An In-on-Si substitution (In(Si)) in 3C-SiC (charge state -1) was studied in DFT-PBEsol (remark: from a small supercell, whose images affect the defect strongly), where its In–C distance to the 4 nearest C neighbors equals 2.11 Å and its harmonic indium–carbon stretch constant for the 4 closest carbon atoms equals 10.5 eV/Å².